1. electron-impact fragmentation of CHF2Br gas into the cation CHFBr⁺ and the atomic anion F⁻: B2GP-PLYP-D3(BJ)//ωB97X-D3(BJ) (remark: not checked against measurements) thermodynamic energy threshold E_thr at 0 K 9.87 eV
2. the gas-phase dissociative electron attachment e⁻ + Al(allyl) → Al⁻ + allyl: ωB97M-V//ωB97X-D3(BJ) (remark: not checked against measurements) thermodynamic energy threshold E_thr at 0 K 2.43 eV